First-principles data

[transition-state theory on rev-vdW-DF2//r2SCAN+rVV10 (no better than guessing on published processes)] bare Cu(111) versus methylated amorphous SiO2 (a model of SiOCH), with 2.8 Si-CH3 and 1.4 OH per nm², initial uptake of bis(ethylcyclopentadienyl)ruthenium after the inhibitor benzotriazole (100 Pa; a full layer wherever it stays), precursor at 10 Pa (remark: this method missed its lab check on sticking probabilities; first steps on ideal surfaces, not a film's selectivity; one patch of a glass that a learned potential made; the slab may have a lower form; this approach missed its lab check on selectivity; uptake on Cu(111) is rough; uptake on SiOCH may be too high): log10 uptake rate on Cu(111) minus log10 uptake rate on SiOCH at 250 °C = -23.2, log10 uptake rate on Cu(111) minus log10 uptake rate on SiOCH at 350 °C = -20.0